DFT-r2SCAN run on OsS2 (space group Pnnm), (100) face, 18.0 Å slab finished: surface energy σ = 2.22 J/m^2
DFT-PBEsol run on rutile RuO2, (100) face, 4.5 Å slab finished: surface energy σ = 1.71 J/m^2
DFT-PBEsol run on GaAlPSb (space group P3m1), (11-20) face, 4.1 Å slab finished: surface energy σ = 0.46 J/m^2
DFT-PBEsol run on PtNiGe2 (space group P21/c), (010) face, 11.9 Å slab finished: surface energy σ = 1.25 J/m^2
PBEsol+D3(BJ) run on B2AsSb (space group P3m1), (11-20) face, 5.3 Å slab (remark: doubtful: it includes the strain energy of another functional's geometry) finished: surface energy σ = 1.58 J/m^2
DFT-PBEsol run on IrCoSi4 (space group R-3m), (11-20) face, 3.9 Å slab finished: surface energy σ = 1.67 J/m^2
DFT-PBEsol run on alpha-quartz SiO2 (space group P3221), (0001) face, 7.3 Å slab (remark: doubtful: it includes the strain energy of another functional's geometry) finished: surface energy σ = 2.35 J/m^2; vs expt.: SiO2 (quartz, P3121): mean surface energy = 0.78 J/m² (powder)
PET-OMat-S (machine-learned potential) run on InGaBi2 (space group P-4m2), (001) surface, 9.6 Å film finished: surface energy σ = 0.17 J/m^2
PET-OMat-S (machine-learned potential) run on half-Heusler HfNiSi, (110) face, 6.1 Å slab finished: surface energy σ = 2.20 J/m^2
SevenNet-l3i5 (machine-learned potential) run on BiInO3 (space group Pnma), (100) face, 6.1 Å slab finished: surface energy σ = 0.59 J/m^2
DFT-PBE run on ordered KCl0.8Br0.2 (space group R-3m), (11-20) face, 9.1 Å slab finished: surface energy σ = 0.24 J/m^2
DFT (LDA) run on TiCoBi (space group F-43m), (110) face, 8.4 Å slab (remark: doubtful: it includes the strain energy of another functional's geometry) finished: surface energy σ = 1.75 J/m^2